{"compound": "PbSi4C", "space_group": "Imm2, no. 44", "system": "-3.6% uniaxial deformation along [010]", "method": "DFT-PBEsol", "mean density of states in a window of roughly ±0.2 eV centred on EF [states/eV per atom]": 0.281, "E_strained − E_unstrained [meV atom⁻¹]": 9.999, "uniaxial stress (tension positive) [GPa]": -4.829}
{"compound": "Ti3Te", "space_group": "P63/mmc", "method": "DFT-PBEsol", "mean density of states in a window of roughly ±0.2 eV centred on EF [states/eV per atom]": 1.303, "E − E(Pm-3n) [meV atom⁻¹]": 85.69}